crystal; symmetry; system; method; remark; result
tetragonal CuLi8; #139; (100) plane strained biaxially by -2%; PBEsol; -; "electronic DOS in a window of about ±0.2 eV centered on the Fermi energy 0.447 states/eV per atom; E(ε) − E(0) 1.769 meV per atom; mean biaxial stress (tension positive) -0.585 GPa"
trigonal S3SeSn3Te2; #156; -; SCAN; -; electronic DOS in a window of about ±0.2 eV centered on the Fermi energy 0.232 states/eV per atom
rhombohedral Ag3AlCo3; #160; spin-restricted; AM05; -; electronic DOS in a window of about ±0.2 eV centered on the Fermi energy 1.359 states/eV per atom
hexagonal Al2IrMg4Pt; #187; (0001) plane strained biaxially by +1%; HSE06; -; "electronic DOS in a window of about ±0.2 eV centered on the Fermi energy 0.352 states/eV per atom; mean biaxial stress (tension positive) 2.313 GPa"
tetragonal AuIr3Y4; #123; -; vdW-DF; doubtful; electronic DOS in a window of about ±0.2 eV centered on the Fermi energy 0.462 states/eV per atom
PtTa2Te6; C2/m; at 0.5 GPa; rev-vdW-DF2; -; electronic DOS in a window of about ±0.2 eV centered on the Fermi energy 0.422 states/eV per atom
orthorhombic AuCd3Cu2Mg2; #21; -; r²SCAN; -; electronic DOS in a window of about ±0.2 eV centered on the Fermi energy 0.225 states/eV per atom
tetragonal Al5S4Si; #87; -; HSE06; doubtful: this method may have relaxed the cell to another structure than the given one; electronic DOS in a window of about ±0.2 eV centered on the Fermi energy 0.185 states/eV per atom
infinite-layer CuO2Sr; #123; uniaxial strain ∥ [001]: +1.5%; HISS; -; "electronic DOS in a window of about ±0.2 eV centered on the Fermi energy 0.134 states/eV per atom; E(ε) − E(0) 1.650 meV per atom; longitudinal stress in uniaxial tension (+) or compression (−) 2.646 GPa"
tetragonal CoMn2Pt; #119; -; r²SCAN; doubtful; "electronic DOS in a window of about ±0.2 eV centered on the Fermi energy 0.607 states/eV per atom; average v_F 3.832 10⁵ m/s"
cubic Br6K2Ta; #225; -; LDA; -; electronic DOS in a window of about ±0.2 eV centered on the Fermi energy 0.709 states/eV per atom
monoclinic CuNiPd2Sn4; #12; uniaxial strain ∥ [001]: +1.2%; r²SCAN; -; "electronic DOS in a window of about ±0.2 eV centered on the Fermi energy 0.448 states/eV per atom; E(ε) − E(0) 0.565 meV per atom; longitudinal stress in uniaxial tension (+) or compression (−) 0.768 GPa"
trigonal C4SiTaTi2; #156; (10-10) plane strained biaxially by -3%; HSE06; -; "electronic DOS in a window of about ±0.2 eV centered on the Fermi energy 0.186 states/eV per atom; E(ε) − E(0) 24.27 meV per atom; mean biaxial stress (tension positive) -10.44 GPa"
BaNdMn2O5; P4/mmm; -; MS-B86bl; -; "electronic DOS in a window of about ±0.2 eV centered on the Fermi energy 0.207 states/eV per atom; spin polarization P close to the Fermi level 35.82 %; maximum local spin moment 3.759 μB"
1T-titanium diselenide; -; uniaxial strain ∥ [1-100]: -0.75%; vdW-DF; -; "electronic DOS in a window of about ±0.2 eV centered on the Fermi energy 0.281 states/eV per atom; average v_F 2.823 10⁵ m/s; E(ε) − E(0) 0.455 meV per atom; longitudinal stress in uniaxial tension (+) or compression (−) -0.739 GPa"
tetragonal PdRh4Sc5; #123; lattice fixed to that of Sc5Co4Pd; r²SCAN; -; electronic DOS in a window of about ±0.2 eV centered on the Fermi energy 0.404 states/eV per atom